DFT results

- cubic ordered Cs0.75Rb0.25Au [Pm-3m, cubic]: mBJ directional harmonic mean hole mass ⟨1/mh*⟩⁻¹ 0.736 m₀
- rhombohedral LiTi2IO6 [R3, rhombohedral]: r2SCAN+rVV10 directional harmonic mean hole mass ⟨1/mh*⟩⁻¹ 0.808 m₀
- trigonal Ca2MgO3 [P-3m1, trigonal]: N12 directional harmonic mean hole mass ⟨1/mh*⟩⁻¹ 0.964 m₀, arithmetic mean of the Voigt and Reuss shear moduli 79.01 GPa, E_Hill 196.5 GPa, C11 226.2 GPa, C12 84.73 GPa
- rhombohedral Ga5N2P3 [R3m, rhombohedral]: HISS (remark: doubtful: the gap is so narrow that the bands may be inverted) directional harmonic mean hole mass ⟨1/mh*⟩⁻¹ 0.265 m₀